When the (100) facet of CrCTe (Pmn21) (film thickness 6.8 Å) is calculated with AM05 (remark: doubtful: it includes the strain energy of another functional's geometry), the surface formation energy is 0.64 J/m².

We ran PBE on the (11-20) facet of PdInSn2 (P-3m1) (film thickness 6.7 Å) (remark: doubtful: it includes the strain energy of another functional's geometry) and found that its surface formation energy is 0.60 J/m².

When the (10-10) surface of wurtzite GaN (P63mc) (5.5 Å film) is calculated with Stillinger-Weber (force field), the surface formation energy is 2.09 J/m².

When the (11-20) facet of CoAgCu (P3m1) (film thickness 4.0 Å) is calculated with EAM (force field) (remark: not the ground state), the surface formation energy is 1.50 J/m².

When the (010) surface of Ge2N2O (Cmc21) (11.7 Å film) is calculated with PBEsol (remark: doubtful: it includes the strain energy of another functional's geometry), the surface formation energy is 1.58 J/m².

When the (110) facet of L10 NiFe (P4/mmm) (film thickness 8.7 Å) is calculated with WC (remark: doubtful: it includes the strain energy of another functional's geometry), the surface formation energy is 2.75 J/m².

When the (110) facet of HfTiGe2Si2 (F222) (film thickness 8.6 Å) is calculated with r2SCAN+rVV10, the surface formation energy is 2.18 J/m².

We ran vdW-DF-cx on the (110) facet of zinc-blende cobalt mononitride (film thickness 4.5 Å) (remark: doubtful: it includes the strain energy of another functional's geometry) and found that its surface formation energy is 1.69 J/m².

When the (100) facet of α-molybdenum digermanide (film thickness 9.5 Å) is calculated with PBEsol, the surface formation energy is 2.03 J/m².

We ran SevenNet-0 (machine-learned potential) on the (111) surface of Pt3Al (Pm-3m) (8.9 Å film) and found that its surface formation energy is 1.30 J/m².

We ran LDA on the (10-10) surface of Na2MgPb (P63/mmc) (17.8 Å film) and found that its surface formation energy is 0.82 J/m².

We ran PBEsol on the (001) facet of Co3Al4 (C2/m) (film thickness 4.5 Å) and found that its surface formation energy is 1.87 J/m².